Simulation summary

We ran r2SCAN+rVV10 on tetragonal P42/nmc Hf0.5Zr0.5O2 with Ce substituting 12.5% of the cations (epitaxially strained to the (111) plane of the polar phase at -2% biaxial strain, in its own lowest-energy orientation, single Hf14Zr14Ce4O64 SQS) (remark: this method missed its lab check; the tetragonal cell is distorted, and is tetragonal only on average) and found that its mean static dielectric constant at fixed strain is 41.5, its zero-frequency out-of-plane permittivity, strain-clamped, with the fourfold axis roughly 55° from the film normal is 52.0, its lowest principal static dielectric constant at constant strain is 20.1, its intermediate principal static κ at fixed strain is 37.2 and its maximum principal value of the clamped static dielectric tensor (constant strain) is 67.2.

We ran DFT-PBEsol on Ba-substituted m-phase ZrO2 (P21/c) with a Ba cation fraction of 3.12% and a compensating O-vacancy fraction of 1.56% (epitaxially strained to the (001) plane of the polar phase at -1% biaxial strain, in its own lowest-energy orientation, single Zr31BaO63 SQS) (remark: not checked against measurements) and found that its mean static dielectric constant at fixed strain is 20.4, its zero-frequency out-of-plane permittivity, strain-clamped, with the long axis along the film normal and an in-plane twofold axis is 17.3, its average ion-clamped dielectric constant ε_∞ is 5.32, its lowest principal static dielectric constant at constant strain is 17.0, its intermediate principal static κ at fixed strain is 21.9 and its maximum principal value of the clamped static dielectric tensor (constant strain) is 22.4.

When tetragonal (P42/nmc) HfO2 with Gd on 12.5% of the cation sites and compensating vacancies on 3.12% of the O sites (clamped to the polar phase's (001) plane at +2% biaxial strain, in its own lowest orientation, one quasi-random Hf28Gd4O62 cell) is calculated with DFT (r2SCAN) (remark: the same calculation in r2SCAN+rVV10 missed its lab check; the tetragonal cell is distorted, and is tetragonal only on average), the mean static dielectric constant at fixed strain is 23.8, the clamped out-of-plane static dielectric constant with the c axis lying in the film plane is 26.0, the lowest principal static dielectric constant at constant strain is 18.5, the intermediate principal static κ at fixed strain is 25.2 and the maximum principal value of the clamped static dielectric tensor (constant strain) is 27.5.

When tetragonal (P42/nmc) ZrO2 with Gd on 12.5% of the cation sites and compensating vacancies on 3.12% of the O sites (clamped to the polar phase's (111) plane at +2% biaxial strain, in its own lowest orientation, one quasi-random Zr28Gd4O62 cell) is calculated with DFT-PBEsol (remark: the same calculation in r2SCAN+rVV10 missed its lab check; the tetragonal cell is distorted, and is tetragonal only on average), the mean static dielectric constant at fixed strain is 41.0, the zero-frequency out-of-plane permittivity, strain-clamped, with the fourfold axis roughly 55° from the film normal is 27.2, the lowest principal static dielectric constant at constant strain is 25.6, the intermediate principal static κ at fixed strain is 33.9 and the maximum principal value of the clamped static dielectric tensor (constant strain) is 63.6.

We ran DFT (LDA) on rutile TiO2 ((001) film at +2% biaxial strain, space group I-4, the ideal rutile cell's axes a ≤ b, single domain at 0 K and fixed strain) (remark: the same calculation in r2SCAN+rVV10 missed its lab check; its symmetry isn't settled; undoped rutile TiO2 comes out much too soft) and found that its mean static relative permittivity is 256, its total (electronic + ionic) out-of-plane dielectric constant is 394, its total (electronic + ionic) dielectric constant along a is 187, its static ε_r along b is 187 and its c-axis static κ is 394.

We ran DFT (LDA) on monoclinic (P21/c) Hf0.5Zr0.5O2 with Si on 6.25% of the cation sites (clamped to the polar phase's (001) plane at 0% biaxial strain, in its own lowest orientation, one quasi-random Hf15Zr15Si2O64 cell) (remark: not checked against measurements) and found that its mean static dielectric constant at fixed strain is 17.8, its low-frequency clamped dielectric constant normal to the film, long and twofold axes in-plane is 20.7, its average ion-clamped dielectric constant ε_∞ is 5.04, its lowest principal static dielectric constant at constant strain is 15.4, its intermediate principal static κ at fixed strain is 17.4 and its maximum principal value of the clamped static dielectric tensor (constant strain) is 20.7.

When P21/c HfO2 with 6.25% of the cations replaced by Al and 6.25% by Nb (epitaxially strained to the (001) plane of the polar phase at -2% biaxial strain, in its own lowest-energy orientation, single Hf28Al2Nb2O64 SQS) is calculated with DFT-PBEsol (remark: not checked against measurements), the mean static dielectric constant at fixed strain is 18.6, the zero-frequency out-of-plane permittivity, strain-clamped, with the long axis along the film normal and an in-plane twofold axis is 15.8, the average ion-clamped dielectric constant ε_∞ is 5.07, the lowest principal static dielectric constant at constant strain is 15.4, the intermediate principal static κ at fixed strain is 20.0 and the maximum principal value of the clamped static dielectric tensor (constant strain) is 20.3.

When tetragonal P42/nmc HfO2 with Sn substituting 12.5% of the cations (no applied stress, one SQS realization with cell contents Hf28Sn4O64) is calculated with DFT-PBEsol (remark: the same calculation in r2SCAN+rVV10 missed its lab check; the tetragonal cell is distorted, and is tetragonal only on average), the mean static dielectric constant at fixed strain is 41.0, the lowest principal static dielectric constant at constant strain is 18.4, the intermediate principal static κ at fixed strain is 44.6 and the maximum principal value of the clamped static dielectric tensor (constant strain) is 59.9.

When t-ZrO2:Ge (P42/nmc, Ge/total cations = 12.5%, dopants grouped on neighboring cation sites) (unstrained Zr28Ge4O64 supercell) is calculated with r2SCAN+rVV10 (remark: this method missed its lab check), the mean static dielectric constant at fixed strain is 36.4, the lowest principal static dielectric constant at constant strain is 18.9, the intermediate principal static κ at fixed strain is 43.5 and the maximum principal value of the clamped static dielectric tensor (constant strain) is 46.9.

We ran DFT (LDA) on monoclinic (P21/c) Hf0.5Zr0.5O2 with Sr on 3.12% of the cation sites and compensating vacancies on 1.56% of the O sites (clamped to the polar phase's (001) plane at -3% biaxial strain, in its own lowest orientation, one quasi-random Zr16Hf15SrO63 cell) (remark: not checked against measurements) and found that its mean static dielectric constant at fixed strain is 17.6, its zero-frequency out-of-plane permittivity, strain-clamped, with the long axis along the film normal and an in-plane twofold axis is 15.3, its average ion-clamped dielectric constant ε_∞ is 5.15, its lowest principal static dielectric constant at constant strain is 15.1, its intermediate principal static κ at fixed strain is 18.3 and its maximum principal value of the clamped static dielectric tensor (constant strain) is 19.4.

When polar orthorhombic (Pca21) Hf0.5Zr0.5O2 with Ge on 6.25% of the cation sites and uncompensated vacancies on 3.12% of the O sites (stress-free, one quasi-random Hf15Zr15Ge2O62 cell) is calculated with hybrid DFT (HSE06) (remark: not checked against measurements), the mean static dielectric constant at fixed strain is 23.3, the average ion-clamped dielectric constant ε_∞ is 4.58, the κ along the long axis a (static, fixed strain) is 21.5, the ε_b at fixed strain (static) is 23.6 and the ε_33^S (static, polar axis c) is 24.7.

When t-phase HfO2 (P42/nmc) with 12.5% Fe (cation-site basis) and 3.12% compensating O vacancies (O-site basis) (no applied stress, one SQS realization with cell contents Hf28Fe4O62) is calculated with DFT (r2SCAN) (remark: the same calculation in r2SCAN+rVV10 missed its lab check; the tetragonal cell is distorted, and is tetragonal only on average), the mean static dielectric constant at fixed strain is 26.5, the lowest principal static dielectric constant at constant strain is 22.5, the intermediate principal static κ at fixed strain is 27.5 and the maximum principal value of the clamped static dielectric tensor (constant strain) is 29.5.